A Ga atom (bonded to 4 O; 2.99 Å from the defect) at an O vacancy holding one H (charge -1; as H on metal; the missing O was bonded to 1 In and 2 Zn; nearest metals Zn at 1.9 Å, In at 2.2 Å, Zn at 2.4 Å, Ga at 3.0 Å and Zn at 3.5 Å) in amorphous InGaZnO4 was studied in HSE06 on r2SCAN geometries (remark: such values missed their lab check; a learned potential made the glass; metals trap two of the electrons, and in HSE06 such forms are almost never as stable as charge +1), where its ⁷¹Ga quadrupole coupling C_Q (eQV_zz/h) equals 16.1 MHz.